Q: What does rev-vdW-DF2 give for Rh(CH$_2$CHCH$_2$)$_3$ on NH-precovered Rh(211) (7.9 NH/nm²) (simulation cell of 1.78 nm² in the surface plane) (remark: an adsorbed state may be short-lived)?
A: The net Bader charge on the adsorbate is -0.39 e, the work function change on adsorption is 0.27 eV and the highest harmonic wavenumber of the adsorbate is 3109 cm-1.

Task: estimate the rev-vdW-DF2 result for C(ads) on Mo(110) precovered with acac (C5H7O2) at 2.3 ligands/nm² (1.75 nm² cell, acac: acetylacetonate) (remark: the layer has a lower arrangement that the search missed).
Answer: net Bader charge on the adsorbate -1.37 e, work function change on adsorption -0.07 eV and highest harmonic wavenumber of the adsorbate 805 cm-1

Q: What does rev-vdW-DF2 give for CH3CO adsorbed on Ir(100)?
A: The net Bader charge on the adsorbate is -0.52 e, the work function change on adsorption (one adsorbate per 1.19 nm²) is -0.38 eV and the highest harmonic wavenumber of the adsorbate is 3043 cm-1.